First-principles data

formation of the Zn(OAc)⁺/OAc⁻ ion pair in electron collisions with free Zn(OAc)2 molecules by PBE0-D3(BJ)//ωB97X-D3(BJ) (remark: not checked against measurements) -> reaction threshold energy from thermochemistry at 0 K 9.20 eV
α-cristobalite SiO2(101) with 4.9 single silanols per nm², N atom (in C12H31MoN4; bonded to 2 C and Mo; N-C 1.45 Å, N-Mo 1.97 Å) of the adsorbed product of the step O-H* + Mo(NtBu)2(NMe2)2 → O-Mo(NtBu)(NHtBu)(NMe2)2*, coverage 0.61 per nm² by PBEsol ΔSCF on r2SCAN+rVV10 geometries (remark: its lab check passed, but had no case like this; the product may have lower forms) -> N 1s core ionization energy (relative to the vacuum level of the surface with no adsorbate, calibrated using one experimental peak) 403.52 eV
InGaZnO4 in P2/m, N on O's site next to Zn on Ga's site, Ga and Zn ordered in rows, charge +1, spin 1/2, on the O site with 2 Ga and 2 Zn at a mean 1.99 Å, about Cs symmetry, nucleus: O with 1 Ga at 1.88 Å and 3 Zn at 1.96 to 2.20 Å, 3.25 Å from the atom with the most spin, mean of 2 alike by DD-PBE0 on HSE06 geometries (remark: this charge is never the stable one) -> isotropic ¹⁷O hyperfine constant A_iso -3.61 MHz, anisotropic part b of the ¹⁷O hyperfine interaction (A∥ = a_iso + 2b) -1.62 MHz, nuclear quadrupole coupling constant of ¹⁷O 2.85 MHz, atomic spin population (Voronoi partitioning) 0.008 electrons
the gas-phase ion-pair formation e⁻ + WSF → WF⁺ + S⁻ + e⁻ by PBE0-D3(BJ)//ωB97X-D3(BJ) (remark: not checked against measurements) -> reaction threshold energy from thermochemistry at 0 K 11.62 eV
polar orthorhombic (Pca21) HfO2 with C on 6.25% of the cation sites, stress-free, one quasi-random Hf30C2O64 cell, uniform polarization reversal with oxygen crossing the cation planes, through Pbcm by r2SCAN+rVV10 (remark: not checked against measurements) -> switching barrier Eb 256.0 meV per formula unit, energy of the switched state referenced to the as-built state, dopants staying on the same sites 0.0 meV per formula unit, ½ΔP on switching, c-axis component 72.2 μC/cm2
a-Ga-Zn-O (cation ratio Ga:Zn = 5:1), O atom (neighbours Ga at 1.85 Å (which has 4 O), Ga at 1.87 Å (4 O), Ga at 2.03 Å (4 O); 2.97 Å from the defect) at an O vacancy (charge +2; the missing O was bonded to 3 Ga and 1 Zn; nearest metals Ga at 1.9 Å, Zn at 2.4 Å, Ga at 2.4 Å, Ga at 2.5 Å and Ga at 3.2 Å) by DFT-r2SCAN (remark: not checked against measurements; a learned potential made the glass; without the cell's charged background, about 0.2 eV higher per unit of positive charge; with the core hole its sign may differ) -> O 1s binding energy shift in the initial-state approximation, relative to the O mean in the pristine film 0.71 eV, defect-induced initial-state shift in the O 1s binding energy of the same atom 1.63 eV
gaseous MoO(acac)2⁻, quartet, anion of: bis(acetylacetonato)oxomolybdenum by ωB97M-V//ωB97X-D3(BJ) (remark: a ground state's spin is unsure) -> relative electronic energy of the doublet state (quartet = 0) -0.23 eV
gas-phase fragmentation of VO2F⁺ to O⁺ and neutral VOF by ωB97M-V//ωB97X-D3(BJ) (remark: not checked against measurements; unsure, as CCSD(T) disagrees; the double hybrid and the other functionals disagree) -> energy change on dissociation at 0 K 7.49 eV
ZrO2(-111) (monoclinic, initially bare) after O → S substitution at 0.8 nm⁻², 1.33 nm² cell by r2SCAN+rVV10 -> initial mean Bader charge of surface Zr later bonded to 1 added S 2.65 e, ⟨q_Bader⟩ after modification, surface Zr coordinated by 1 added S 2.59 e, mean interatomic distance, prior to modification, along the Zr–O back bonds that stay intact, for surface Zr binding 1 added S 2.123 angstrom, mean bond distance from surface Zr carrying 1 added S to its back-bonded O neighbours, intact bonds, after modification 2.114 angstrom
gas-phase dissociation Ir(OMe)⁺ → Ir + OCH3⁺ (rearranged) by ωB97M-V//ωB97X-D3(BJ) (remark: not checked against measurements) -> energy change on dissociation at 0 K 1.71 eV
reaction Mo(CO)2(PF3)⁺(g) → Mo(CO)2(g) + PF3⁺(g) by ωB97M-V//ωB97X-D3(BJ) (remark: not checked against measurements; a ground state's spin is unsure) -> energy change on dissociation at 0 K 5.93 eV
Sn⁺ + SiH3 dissociation channel of gaseous Sn(SiH3)⁺ by ωB97M-V//ωB97X-D3(BJ) (remark: not checked against measurements) -> energy change on dissociation at 0 K 2.11 eV
gaseous GeF2Br2, name: dibromodifluorogermane by binary-encounter-Bethe (BEB) theory on Hartree-Fock orbitals with an ωB97M-V threshold (remark: not checked against measurements) -> electron-impact total ionization cross section (TICS) at 12 eV 0.0512 Å², electron-impact total ionization cross section (TICS) at 15 eV 1.11 Å², electron-impact total ionization cross section (TICS) at 20 eV 3.45 Å², electron-impact total ionization cross section (TICS) at 30 eV 7.07 Å², electron-impact total ionization cross section (TICS) at 50 eV 10.2 Å², electron-impact total ionization cross section (TICS) at 70 eV 11.0 Å²
CH3CH(CH)NCH(ads) → CH3CHCH(ads) + HCN(ads) on mixed-terminated (Al/Co) CoAl(110) by optB88-vdW//rev-vdW-DF2 (remark: the same calculation in rev-vdW-DF2 missed its lab check) -> forward barrier Ea,fwd, referenced to the adsorbed reactant 0.58 eV
wurtzite GaN alloyed with B at 16.7% of the cation sites, (0001) film at -3% biaxial strain, one quasi-random Ga40B8N48 cell, single domain by r2SCAN+rVV10 (remark: not checked against measurements) -> stiffness tensor element c11 471 GPa, stiffness tensor element c12 195 GPa, stiffness tensor element c13 116 GPa, stiffness tensor element c33 466 GPa, stiffness tensor element c44 104 GPa
m-HfO2(010) between two Mo(110) contacts (5.6 extra O/nm²), O atom (bonded to 1 Mo at 2.02 Å and 2 Hf at 2.04 to 2.05 Å; 1.9 Å into the monoclinic HfO2(010) from the electrode's outer plane) in a stack by LAK ΔSCF on r2SCAN geometries (remark: atoms' shifts narrowly missed their lab check; one small model of the interface; the oxide's binding energies are probably too high) -> O 1s core-electron binding energy (CEBE) from the Fermi level, with one-line calibration to experiment 530.35 eV